AlN (Fm-3m, No. 225), -0.75% uniaxial deformation along [001] by DFT-HSE06 -> mass density 4.171 g/cm3, mean nearest-neighbour (NN) spacing 2.000 Å, shortest Al–X distance (X in the first shell) 2.000 Å, longest center-to-vertex distance in the Al coordination polyhedron 2.020 Å, ⟨ε⊥⟩ 0.211 %; vs expt.: unstrained AlN (P63mc): density = 3.3 g/cm³ (ceramic, AlN > 97%)
ZrTeSe (P1), P1 order with 67% unlike pairs by DFT-PBEsol -> mass density 7.061 g/cm3, mean nearest-neighbour (NN) spacing 2.795 Å, a-axis lattice constant 5.708 Å, b-axis length 7.325 Å, cell length c 7.425 Å
MnMoF6 (P63/mmc, No. 194) by DFT-r2SCAN -> mass density 4.032 g/cm3, mean nearest-neighbour (NN) spacing 2.042 Å, a-axis lattice constant 4.975 Å, cell length c 10.18 Å, mean distance d_avg of the 12 nearest atoms from the Mn site 2.794 Å
CsNa2Bi (Pmmn, No. 59) by DFT-PBEsol -> mass density 4.050 g/cm3, mean nearest-neighbour (NN) spacing 3.420 Å, a-axis lattice constant 5.475 Å, b-axis length 7.539 Å, cell length c 7.706 Å, mean distance d_avg of the 16 nearest atoms from the Cs site 4.321 Å